DFT results

Si2GeO6 [C222], -1.6% biaxial strain in the (001) plane; PBE; computed lowest direct band-gap energy E_dir 4.514 eV
In2Al5As7 (indium aluminum arsenide) [I-4m2], biaxially strained by +1.5% in the (110) plane; PBEsol; lattice strain perpendicular to the (110) planes -1.575 %
SnSe [P63mc]; rev-vdW-DF2; energy relative to the Pnma phase 165.4 meV/atom
NbW intermetallic [R-3m]; PBEsol; N(E) within ~0.2 eV of EF 1.135 states/eV per atom; energy relative to the Cmmm phase 482.2 meV/atom